First-principles data

| Formula | Symmetry | System | Functional | Result |
|---|---|---|---|---|
| hexagonal LaHBr2 | P63/mmc | atomically thin sheet, 1 layer | EV93 | electron affinity (EA) 3.03 eV |
| orthorhombic TiNbWRu | Pmmm | neutral Ru-on-W antisite defect, 32-atom cell, from the pure elements | r2SCAN+SOC | formation energy -1.35 eV |